GFN1-xTB (tight binding) gives Al3InGa2As2P4 (C2) a G_Hill of 30.15 GPa, an E_VRH of 78.85 GPa, a highest Γ-point phonon frequency of the simulation cell of 406.0 1/cm, a formation energy referenced to the I-4m2 phases of In2GaAsP2 and Al2GaAsP2 of -85.74 meV/atom, a VRH Poisson's ratio of 0.308 and a H_V (empirical estimate) of 4.553 GPa.

SevenNet-l3i5 (machine-learned potential) predicts that Sc2Mn2Ni3Ru (Fmmm) has a G_Hill of 39.35 GPa, an E_VRH of 107.8 GPa, a VRH Poisson's ratio of 0.370, a polycrystalline longitudinal sound velocity of 5.196 km s⁻¹, a transverse sound velocity v_t of the polycrystalline aggregate of 2.362 km s⁻¹ and a Debye characteristic temperature from elastic data of 328.6 K.

SevenNet-l3i5 (machine-learned potential) predicts that NaAgCdGeO4 (I-4) has a G_Hill of 19.80 GPa, an E_VRH of 54.70 GPa, an elastic modulus C11 of 93.25 GPa, an elastic modulus C12 of 76.62 GPa, an elastic modulus C13 of 62.41 GPa and an elastic modulus C33 of 103.7 GPa.

rVV10 gives ZnN2F2 (C2/m) a G_Hill of 6.97 GPa, an E_VRH of 19.26 GPa and a VRH Poisson's ratio of 0.382.

r2SCAN meta-GGA gives In3AlAs2Sb2 (Fmm2) a G_Hill of 27.90 GPa, an E_VRH of 71.26 GPa, a VRH Poisson's ratio of 0.277, a H_V (empirical estimate) of 4.213 GPa and a polycrystalline longitudinal sound velocity of 4.148 km s⁻¹.

MACE-MPA-0 (machine-learned potential) gives HfZrRu2Sb2 (P-4m2) a G_Hill of 19.80 GPa, an E_VRH of 56.85 GPa, an elastic modulus C11 of 175.7 GPa, an elastic modulus C12 of 166.2 GPa, an elastic modulus C13 of 98.47 GPa and an elastic modulus C33 of 245.9 GPa.

PET-MAD-S 1.6 (machine-learned potential) gives ordered TaSi0.75Ge0.25 (C2/m) a G_Hill of 68.08 GPa, an E_VRH of 178.2 GPa, a VRH Poisson's ratio of 0.309, a polycrystalline longitudinal sound velocity of 4.663 km s⁻¹, a transverse sound velocity v_t of the polycrystalline aggregate of 2.453 km s⁻¹ and a Debye characteristic temperature from elastic data of 323.0 K.

MACE-MPA-0 (machine-learned potential) predicts that BaB2GeO6 (R-3) has a G_Hill of 49.60 GPa, an E_VRH of 128.6 GPa, an elastic modulus C11 of 256.8 GPa, an elastic modulus C12 of 71.90 GPa, an elastic modulus C13 of 72.85 GPa and an elastic modulus C33 of 100.2 GPa.

PET-OMAD-S (machine-learned potential) gives Cu2GeSe2Te (Imm2) a G_Hill of 23.70 GPa, an E_VRH of 63.20 GPa, a VRH Poisson's ratio of 0.333, a polycrystalline longitudinal sound velocity of 4.002 km s⁻¹, a transverse sound velocity v_t of the polycrystalline aggregate of 2.001 km s⁻¹ and a Debye characteristic temperature from elastic data of 236.1 K.

PET-OMat-S (machine-learned potential) predicts that AgCuCdSnSe4 (I-4) has a G_Hill of 16.73 GPa, an E_VRH of 45.03 GPa, an elastic modulus C11 of 60.61 GPa, an elastic modulus C12 of 39.86 GPa, an elastic modulus C13 of 43.43 GPa and an elastic modulus C33 of 65.25 GPa.

MACE-MPA-0 (machine-learned potential) predicts that Ta2CO (P3m1) has a G_Hill of 32.44 GPa, an E_VRH of 92.38 GPa, an elastic modulus C11 of 238.0 GPa, an elastic modulus C12 of 157.3 GPa, an elastic modulus C13 of 198.7 GPa and an elastic modulus C33 of 278.4 GPa.

PET-OMat-S (machine-learned potential) predicts that InGa5P3Bi3 (P3m1) has a G_Hill of 17.95 GPa, an E_VRH of 47.42 GPa, an elastic modulus C11 of 62.02 GPa, an elastic modulus C12 of 32.35 GPa, an elastic modulus C13 of 32.19 GPa and an elastic modulus C33 of 84.22 GPa.